According to HSEsol, monoclinic In₃₁AsSe₃₂S₁₆ (Cm, monoclinic) has a mean atomic volume of 32.8 Å³/atom.